First-principles data

## amorphous InGaZnO4, Ga atom (bonded to 4 O; 3.11 Å from the defect) at interstitial H (charge +1; as a hydroxyl; nearest metals In at 2.6 Å, Ga at 2.7 Å, Zn at 2.7 Å, Zn at 2.8 Å and Ga at 3.0 Å)
HSE06 on r²SCAN geometries results
remark: such values missed their lab check; a learned potential made the glass
quadrupole coupling C_Q of ⁷¹Ga: -12.7 MHz